Computed values

Formula  Space group  System  Functional  CBM depth below vacuum [eV]  measured
Y2Ag3BiS6  C2/m  (100) surface, ending in AgBiS2 over YAgS2, from the bulk band edges  HSE  3.4  -
YScO₂S  No. 99  (100) slab, terminated by a half-occupied layer of YO, with ScOS beneath, from the bulk band edges  r²SCAN  0.9  -
NbSbF₁₀  No. 2  (001) slab, F-terminated, with F beneath, from the bulk band edges  HSE  5.3  -
ZnGaON  No. 26  (110) slab, ZnGaON-terminated, with ZnGaON beneath, from the bulk band edges  HSE  4.1  -
YPtSb  F-43m  (100) surface, ending in YSb over Pt, from the bulk band edges  r²SCAN  3.0  -
PKU-5 (Al4B6O15)  -  (11-20) surface, ending in B over O, from the bulk band edges  HSE  2.0  -
Ca10(PO4)6Te  P-3  (10-11) surface, ending in O (out of CaO2) over Ca (out of CaO), O (out of CaO), O, PO, CaO (out of CaO2) and PO2, from the bulk band edges  r²SCAN  1.6  -
LiBa₂GaS₄  No. 11  (10-1) slab, Li-terminated, with Ba beneath, from the bulk band edges  r2SCAN+rVV10  1.8  -
AgBiP₂S₆  No. 2  (01-1) slab, S-terminated, with S and 2 S beneath, from the bulk band edges  r2SCAN+rVV10  4.7  -
monoclinic yttrium(III) oxide  No. 12  (100) slab, terminated by a half-occupied layer of O, with YO beneath, from the bulk band edges  r²SCAN  1.9  Y2O3 (Ia-3): electron affinity = 1.84 eV
La₆RhGe₂S₁₄  No. 1  (010) slab, S-terminated, with S and La beneath, from the bulk band edges  HSE  3.6  -
Ag2SeO4  Fddd  (111) surface, ending in Ag over O, from the bulk band edges  HSE  4.7  -
MnVF₅  No. 15  (11-2) slab, terminated by 2 F, with F beneath, from the bulk band edges  HSE  3.9  -
CdZn₂S₃  No. 9  (010) slab, CdZnS-terminated, with S beneath, from the bulk band edges  r²SCAN  4.0  -
Ca₄GeSe₅  No. 79  (110) slab, terminated by a half-occupied layer of GeSe, with CaSe beneath, from the bulk band edges  r2SCAN+rVV10  2.9  -
CsK2Sc(PO4)2  P-3m1  (0001) surface, ending in half a plane of Cs over O, from the bulk band edges  HSE  0.1  -